Calculated properties

We ran HSE06+rVV10 on r2SCAN+rVV10 geometries on single Hf atom on freestanding 1T-PtSe$_{2}$ monolayer with one Se vacancy in the top Se layer (where it lands from above, in a periodic sheet of 47 atoms) and found that its highest occupied eigenvalue aligned to the electrostatic vacuum potential on the atom's side is -5.70 eV and its bottom empty electronic level, measured from the vacuum level on the side where the atom sits is -3.98 eV.
When single Sr atom on freestanding pristine monolayer 1H-WS$_{2}$ (where it lands, in a periodic sheet of 81 atoms) is calculated with r2SCAN+rVV10 (remark: the spin state depends on the k-mesh), the highest occupied eigenvalue aligned to the electrostatic vacuum potential on the atom's side is -3.48 eV and the bottom empty electronic level, measured from the vacuum level on the side where the atom sits is -3.42 eV.
When one Au atom on free-standing monolayer h-BN with a 21.8° tilt boundary of pentagons and heptagons, with N-N bonds (where it lands from above, in a periodic sheet of 96 atoms) is calculated with HSE06+rVV10 on r2SCAN+rVV10 geometries (remark: the cell has a second, opposite boundary), the highest occupied eigenvalue aligned to the electrostatic vacuum potential on the atom's side is -5.30 eV and the bottom empty electronic level, measured from the vacuum level on the side where the atom sits is -3.44 eV.
We ran r2SCAN+rVV10 on one Mn atom on free-standing monolayer 1T-PtS2 with one S vacancy in the upper face (where it lands from above, in a periodic sheet of 47 atoms) and found that its highest occupied eigenvalue aligned to the electrostatic vacuum potential on the atom's side is -6.14 eV and its bottom empty electronic level, measured from the vacuum level on the side where the atom sits is -4.67 eV.
When one Rh atom on free-standing monolayer 1H-MoSe2 with one Mo vacancy (where it lands, in a periodic sheet of 80 atoms) is calculated with HSE06+rVV10 on r2SCAN+rVV10 geometries, the highest occupied eigenvalue aligned to the electrostatic vacuum potential on the atom's side is -5.34 eV and the bottom empty electronic level, measured from the vacuum level on the side where the atom sits is -4.40 eV.
When one Ti atom on free-standing monolayer h-BN with a six-atom hole (one ring) whose 6 rim atoms each carry one H (where it lands, in a periodic sheet of 72 atoms) is calculated with r2SCAN+rVV10, the highest occupied eigenvalue aligned to the electrostatic vacuum potential on the atom's side is -3.30 eV and the bottom empty electronic level, measured from the vacuum level on the side where the atom sits is -2.09 eV.
We ran HSE06+rVV10 on r2SCAN+rVV10 geometries on single Mo adatom on a free-standing pristine 1T-HfSe$_{2}$ monolayer (where it lands, in a periodic sheet of 48 atoms) and found that its highest occupied eigenvalue aligned to the electrostatic vacuum potential on the atom's side is -5.78 eV and its bottom empty electronic level, measured from the vacuum level on the side where the atom sits is -4.40 eV.
We ran HSE06+rVV10 on r2SCAN+rVV10 geometries on one Sc atom on a perfect hexagonal SiO$_{2}$ bilayer sheet without a substrate (where it lands, in a periodic sheet of 84 atoms) and found that its highest occupied eigenvalue aligned to the electrostatic vacuum potential on the atom's side is -2.85 eV and its bottom empty electronic level, measured from the vacuum level on the side where the atom sits is -2.22 eV.
When single K atom on freestanding 1H-WS$_{2}$ monolayer with an S divacancy formed by removing the top and bottom S atoms of one column (where it lands, in a periodic sheet of 79 atoms) is calculated with HSE06+rVV10 on r2SCAN+rVV10 geometries, the highest occupied eigenvalue aligned to the electrostatic vacuum potential on the atom's side is -4.49 eV and the bottom empty electronic level, measured from the vacuum level on the side where the atom sits is -3.57 eV.
We ran HSE06+rVV10 on r2SCAN+rVV10 geometries on one Au atom on suspended single-layer 1T-ZrS$_{2}$ with a closest-spaced pair of V_S, one per face (where it lands, in a periodic sheet of 46 atoms) and found that its highest occupied eigenvalue aligned to the electrostatic vacuum potential on the atom's side is -5.19 eV and its bottom empty electronic level, measured from the vacuum level on the side where the atom sits is -4.89 eV.
When free-standing pristine monolayer 1H-WSe2, at 4% biaxial tension is calculated with HSE06+rVV10 on r2SCAN+rVV10 geometries, the E$_{HOMO}$ − E$_{vac}$ is -5.66 eV and the E$_{LUMO}$ vs. vacuum is -4.18 eV.
We ran HSE06+rVV10 on r2SCAN+rVV10 geometries on one Ga atom on free-standing monolayer h-BN with a single B vacancy (where it lands, in a periodic sheet of 71 atoms) and found that its highest occupied eigenvalue aligned to the electrostatic vacuum potential on the atom's side is -6.43 eV and its bottom empty electronic level, measured from the vacuum level on the side where the atom sits is -1.49 eV.
We ran HSE06+rVV10 on r2SCAN+rVV10 geometries on single Mn adatom on freestanding single-layer h-BN with an B-centred tetravacancy (central B and its three neighbours removed) (where it lands, in a periodic sheet of 68 atoms) and found that its highest occupied eigenvalue aligned to the electrostatic vacuum potential on the atom's side is -3.45 eV and its bottom empty electronic level, measured from the vacuum level on the side where the atom sits is -2.18 eV.
When single Cu atom on suspended monolayer h-BN with a six-atom nanopore (one ring missing) (where it lands, in a periodic sheet of 66 atoms) is calculated with HSE06+rVV10 on r2SCAN+rVV10 geometries, the highest occupied eigenvalue aligned to the electrostatic vacuum potential on the atom's side is -4.90 eV and the bottom empty electronic level, measured from the vacuum level on the side where the atom sits is -2.97 eV.
When h-BN monolayer, free-standing, with a 21.8° tilt grain boundary of 5- and 7-membered rings with like-atom N-N bonds, and one Cr atom (where it lands from above, in a periodic sheet of 96 atoms) is calculated with r2SCAN+rVV10 (remark: the cell has a second, opposite boundary), the highest occupied eigenvalue aligned to the electrostatic vacuum potential on the atom's side is -3.69 eV and the bottom empty electronic level, measured from the vacuum level on the side where the atom sits is -2.24 eV.
When single Ag atom on freestanding pristine monolayer GaS (where it lands, in a periodic sheet of 64 atoms) is calculated with r2SCAN+rVV10, the highest occupied eigenvalue aligned to the electrostatic vacuum potential on the atom's side is -4.28 eV and the bottom empty electronic level, measured from the vacuum level on the side where the atom sits is -3.74 eV.